Computed values

Compound	Symmetry	Functional	Remark	Energy of mixing ΔE_mix (reference states: CoPtCu5 and PdPtCu5, both in space group R3m) [meV/atom]
CoPdPt2Cu10	Pm	r²SCAN	doubtful: it includes the strain energy of another functional's geometry	1.489